DFT results

monoclinic CaNb$_2$O$_6$ (space group C2/m) was studied in DFT-LDA, where its calculated widest gap near the Fermi level equals 3.557 eV and its calculated gap between filled and empty levels equals 3.557 eV.
Within DFT-LDA, cubic AuNb$_6$Ru (space group Pm$\bar{3}$) is found to have a density of states within about 0.4 eV of the Fermi level of 0.848 states/eV per atom.